bare TiN(100), reaction Ru(tmm)(CO)3 → Ru(tmm)(CO)2* + CO* (Ru(tmm)(CO)3 = tricarbonyl(trimethylenemethane)ruthenium) at a full inhibitor layer of phenylphosphonic acid (bound by PhPO3H2 → PC6H6O3* + ½ H2; 4.5 per nm²), 1.78 nm² cell by r²SCAN+rVV10 (remark: not checked against measurements; from a constrained structure, not a true saddle) → transition-state energy (relative to the separated reactants) 3.82 eV, shift of the transition-state energy by the inhibitor (inhibited less uninhibited surface, each at its best site) 4.59 eV
hydroxylated (0001) surface of wurtzite ZnO with 5.6 bridging OH groups per nm², reaction [C6H5N]H* + Hf(NMe2)4 → [C6H5N]Hf(NMe2)3* + HNMe2 (Hf(NMe2)4 = tetrakis(dimethylamido)hafnium) at a full inhibitor layer of aniline (bound by aniline + OH* → C6H6N* + H2O; 4.9 per nm²), 1.44 nm² supercell by optB88-vdW//r²SCAN+rVV10 (remark: not checked against measurements; from a constrained structure, not a true saddle; the polar slab has an unscreened field) → transition-state energy (relative to the separated reactants) 6.88 eV, activation barrier (from the adsorbed state) 7.75 eV
bare W(110), reaction Mo(cht)(CO)3 → Mo(cht)(CO)2* + CO* (Mo(cht)(CO)3 = tricarbonyl(cycloheptatriene)molybdenum) at a full inhibitor layer of ethanol (bound by EtOH → C2H5O* + ½ H2; 6.7 per nm²), 1.48 nm² cell by optB88-vdW//r²SCAN+rVV10 (remark: not checked against measurements; a higher saddle may lie on the way; other bonds change too; the inhibitors move aside, over an unknown barrier; the top is only an upper limit; the top may be a constrained point on the way into the layer) → transition-state energy (relative to the separated reactants) 2.53 eV, shift of the transition-state energy by the inhibitor (inhibited less uninhibited surface, each at its best site) 7.35 eV
a-Al$_{2}$O$_{3}$ with an OH site density of 7.2 sites/nm², reaction O-H* + MoCl5 → O-MoCl4* + HCl at a full inhibitor layer of octylphosphonic acid (bound by OctPO3H2 → OctPO3H2*; 4.5 per nm²), less one molecule per cell,, 1.11 nm² supercell by rev-vdW-DF2//r²SCAN+rVV10 (remark: not checked against measurements; from a constrained structure, not a true saddle; one patch of a glass that a learned potential made; the reference layer relaxed to a lower form; the slab has a lower form; the true top may be higher) → transition-state energy (relative to the separated reactants) 0.52 eV, activation barrier (from the adsorbed state) 1.43 eV, shift of the transition-state energy by the inhibitor (inhibited less uninhibited surface, each at its best site) 1.53 eV
HfO$_{2}$(-111) (monoclinic, chlorinated, terminal Cl 2.3/nm², bridging Cl 6.9/nm²), reaction Mo(PhEt)2 → Mo(PhEt)* + PhEt (Mo(PhEt)2 = bis(ethylbenzene)molybdenum), 1.31 nm² supercell by optB88-vdW//r²SCAN+rVV10 (remark: r2SCAN+rVV10 missed its lab check on barriers; a lower path may exist; a spin crossing wasn't calculated; includes the strain of a crowded layer; the saddle may be that of another motion) → transition-state energy (relative to the separated reactants) 0.34 eV
a-SiO$_{2}$ with an OH site density of 4.1 sites/nm², reaction O-H* + Ir(MeCp)(chd) → O-Ir(chd)* + MeCpH (Ir(MeCp)(chd) = (1,3-cyclohexadiene)(methylcyclopentadienyl)iridium) at a full inhibitor layer of (dimethylamino)trimethylsilane (bound by SiMe3(NMe2) + H* → SiC3H9* + C2H7N; 2.8 per nm²), 1.45 nm² supercell by HSE06-D3(BJ)//r²SCAN+rVV10 (remark: not checked against measurements; from a constrained structure, not a true saddle; one patch of a glass that a learned potential made; the slab has a lower form) → transition-state energy (relative to the separated reactants) 3.58 eV, activation barrier (from the adsorbed state) 4.26 eV, shift of the transition-state energy by the inhibitor (inhibited less uninhibited surface, each at its best site) 2.77 eV
Ru (0001), bare, reaction RuO4 → RuO4* (between the inhibitors) at a full inhibitor layer of 1-octanethiol (bound by OctSH → C8H17S* + ½ H2; 5.7 per nm²), 1.57 nm² supercell by optB88-vdW//r²SCAN+rVV10 (remark: not checked against measurements; the inhibitors move aside, over an unknown barrier; the top may be a constrained point on the way into the layer) → transition-state energy (relative to the separated reactants) 0.13 eV
bare Cu(111), reaction C6H9* + H2O → BuCCH + OH* at a full inhibitor layer of 1-hexyne (bound by BuCCH → C6H9* + ½ H2; 6.1 per nm²), 1.48 nm² cell by rev-vdW-DF2//r²SCAN+rVV10 (remark: r2SCAN+rVV10 missed its lab check on layers' densities and losses) → transition-state energy (relative to the separated reactants) 0.73 eV, reaction energy (from the separated reactants to the adsorbed products) 0.21 eV
Si$_{0.5}$Ge$_{0.5}$(100)-(2×1) with the dangling bond of each dimer atom saturated by one H, reaction Si-H* + MoOCl4 → Si-Cl* + MoHOCl3, 1.22 nm² supercell by HSE06-D3(BJ)//r²SCAN+rVV10 with a ωB97M-V cluster correction (remark: r2SCAN+rVV10 missed its lab check on barriers; a higher saddle may lie on the way; a lower path may exist; one random arrangement of the alloy) → transition-state energy (relative to the separated reactants) -0.32 eV
amorphous Si3N4 with 4.3 NH2 and 4.3 NH per nm², reaction N-[C6H12BO2]* + HfCl4 → N-HfCl3* + [C6H12BO2]Cl at a full inhibitor layer of pinacolborane (bound by HBpin + H* → BC6H12O2* + H2; 1.7 per nm²), 1.16 nm² cell by HSE06-D3(BJ)//r²SCAN+rVV10 (remark: not checked against measurements; an unconfirmed saddle; its edge-sharing tetrahedra may be unusually reactive; one patch of a glass that a learned potential made; the slab has a lower form) → transition-state energy (relative to the separated reactants) -0.12 eV, activation barrier (from the adsorbed state) 1.76 eV
bare Co(0001), reaction Ru(PhEt)(Et-chd) → Ru(PhEt)* + Et-chd* (Ru(PhEt)(Et-chd) = (1-ethyl-1,4-cyclohexadiene)(ethylbenzene)ruthenium), 1.47 nm² cell by optB88-vdW//r²SCAN+rVV10 (remark: r2SCAN+rVV10 missed its lab check on barriers; from a constrained structure, not a true saddle) → transition-state energy (relative to the separated reactants) -1.00 eV
Pt (111), bare, reaction C2H3O2* + H2 → AcOH + H* at a full inhibitor layer of acetic acid (bound by AcOH → C2H3O2* + ½ H2; 7.2 per nm²), 1.67 nm² supercell by optB88-vdW//r²SCAN+rVV10 (remark: r2SCAN+rVV10 missed its lab check on layers' densities and losses) → transition-state energy (relative to the separated reactants) 0.33 eV, largest barrier from a minimum on the path itself 0.25 eV, reaction energy (from the separated reactants to the adsorbed products) -0.53 eV, reaction energy (from the separated reactants to the separated products) 0.09 eV, desorption energy of the gaseous product 0.63 eV
disordered RuO$_{2}$ layer on Ru(0001), with 3.8 OH per nm² (a model of ruthenium's native oxide), reaction O-H* + HfCpCl3 → O-HfCl3* + CpH (HfCpCl3 = trichloro(cyclopentadienyl)hafnium), 1.57 nm² supercell by r²SCAN+rVV10 (remark: this method missed its lab check on barriers; a structure isn't fully relaxed; one patch of a glass that a learned potential made) → transition-state energy (relative to the separated reactants) -1.21 eV
hydroxylated monoclinic ZrO2(-111), with 4.5 bridging OH per nm², reaction [C2H5O]* + MoCl5 → Cl* + [C2H5O]MoCl4 at a full inhibitor layer of ethanol (bound by EtOH + OH* → C2H5O* + H2O; 4.5 per nm²), 1.33 nm² cell by rev-vdW-DF2//r²SCAN+rVV10 (remark: not checked against measurements; from a constrained structure, not a true saddle; the top may be a constrained point on the way into the layer) → transition-state energy (relative to the separated reactants) -0.35 eV
wz-CoO(0001) with 5.7 bridging OH nm⁻², as a model of the native oxide on cobalt, reaction Ru(EtCp)2 → C14H17Ru* + H* (by C-H scission, and then H2O leaves to the gas; Ru(EtCp)2 = bis(ethylcyclopentadienyl)ruthenium) at a full inhibitor layer of (dimethylamino)trimethylsilane (bound by SiMe3(NMe2) + H* → SiC3H9* + C2H7N; 2.8 per nm²), 1.40 nm² supercell by HSE06-D3(BJ)//r²SCAN+rVV10 (remark: not checked against measurements; from a constrained structure, not a true saddle; the highest top is that of the by-product's leaving; the true top may be higher) → transition-state energy (relative to the separated reactants) 2.46 eV, activation barrier (from the adsorbed state) 3.11 eV, energy of an earlier top, at which the bonds change (relative to the separated reactants) 1.92 eV